First-principles data

amorphous Al2O3 with 7.2 OH per nm², surface Al atom (bonded to 3 O, and to S of the adsorbate; 1.7 Å below the adsorbate-free surface's top heavy atom) beside reacted atomic S (turned into HOS (with OH from the slab, on Al)), coverage 0.90 per nm² / PBEsol ΔSCF on r2SCAN+rVV10 geometries (remark: its lab check passed, but had no case like this; one small patch, and a learned potential made the glass; the surface is metastable, as it has a lower form; its calibration, in a metal, may not carry over; other products may be lower) / Al 2p3/2 XPS binding energy referred to the vacuum level of the surface before adsorption and calibrated to a single measured peak: 79.41 eV
clean NiAl(110), surface Al atom (bonded to 8 Ni and 6 Al, and to N of the adsorbate; 2.0 Å below the adsorbate-free surface's top heavy atom) beside adsorbed atomic N, 1.08 nm⁻² coverage / PBEsol ΔSCF on r2SCAN+rVV10 geometries (remark: its lab check passed, but had no case like this; its calibration, in a metal, may not carry over; a bond of the surface opens) / Al 2p3/2 BE (vs. EF, one-point calibration to experiment): 72.85 eV